First-principles data

orthorhombic Ag₂AsSbSe₂ (Pmn2₁, No. 31)
functional: PET-OMAD-S (machine-learned potential)
highest zone-centre vibration of the computed cell: 248.0 cm⁻¹
energy of mixing from AgSbSe and AgAsSe in the Pnma structure: -3.678 meV/atom

monoclinic Pb₄S₄Se₃Sn₄Te (Cm, No. 8)
functional: PET-OMat-S (machine-learned potential)
highest zone-centre vibration of the computed cell: 213.6 cm⁻¹

Sr2AlGaP4O16 (C2/m)
functional: SevenNet-0 (machine-learned potential)
highest zone-centre vibration of the computed cell: 981.2 cm⁻¹
energy of mixing from SrGaP2O8 and SrAlP2O8 in the C2/m structure: 0.779 meV/atom

monoclinic La₃N₂O₃Sc (Cm, No. 8)
functional: MACE-MPA-0+D3(BJ) (machine-learned potential)
highest zone-centre vibration of the computed cell: 605.1 cm⁻¹

monoclinic SSeSiSn₂Te₂ (Cm, No. 8)
functional: PET-OMat-S (machine-learned potential)
highest zone-centre vibration of the computed cell: 437.4 cm⁻¹

RaPtBr2Cl4 (C2)
functional: PET-MAD-S 1.6 (machine-learned potential)
highest zone-centre vibration of the computed cell: 306.3 cm⁻¹
energy of mixing from RaPtCl6 and RaPtBr6 in the R-3m structure: 8.214 meV/atom

InGa3V4O16 (C2)
functional: PET-MAD-S 1.6+D3(BJ) (machine-learned potential)
highest zone-centre vibration of the computed cell: 830.8 cm⁻¹
energy of mixing from InVO4 and GaVO4 in the P2/c structure: 12.05 meV/atom

orthorhombic Pb₈S₃Se₃Te₂ (F222, No. 22)
functional: PET-OMat-S (machine-learned potential)
highest zone-centre vibration of the computed cell: 176.2 cm⁻¹